* As3Nb3PSb2Ta3 in C2, -2.25% biaxial strain in the (001) plane, other dimensions held: HSE06 hybrid DFT strain energy 26.72 meV atom⁻¹, avg. in-plane stress (+ = tension) -11.11 GPa
* Al2PSb in Pmc21, +2.4% uniaxial strain along [001]: r2SCAN meta-GGA strain energy 5.940 meV atom⁻¹, applied uniaxial stress (σ > 0 for tension) 3.208 GPa
* GeSi2 in P3m1, +2.4% uniaxial strain along [0001], other dimensions held: GFN1-xTB (tight binding) strain energy 5.806 meV atom⁻¹, applied uniaxial stress (σ > 0 for tension) 3.320 GPa
* MgHgZnCdTe4 in Cm, -1% biaxial strain in the (010) plane: PBEsol+D3 strain energy 1.113 meV atom⁻¹, avg. in-plane stress (+ = tension) -0.545 GPa
* rock salt gallium telluride, +2.25% biaxial strain in the (001) plane, other dimensions held: PET-MAD-S 1.6 (machine-learned potential) strain energy 9.497 meV atom⁻¹, avg. in-plane stress (+ = tension) 2.511 GPa
* Mg2ZnO3 in Cc, -2.4% biaxial strain in the (001) plane: PET-OMat-S (machine-learned potential) strain energy 10.92 meV atom⁻¹, avg. in-plane stress (+ = tension) -6.082 GPa
* OSb2Sr4 in I4mm, +2.4% biaxial strain in the (001) plane: PET-OMat-S+D3(BJ) (machine-learned potential) strain energy 9.442 meV atom⁻¹, avg. in-plane stress (+ = tension) 2.045 GPa
* wurtzite CdS in P63mc, -1% uniaxial strain along [11-20]: DFT (PBEsol) strain energy 0.443 meV atom⁻¹, applied uniaxial stress (σ > 0 for tension) -0.501 GPa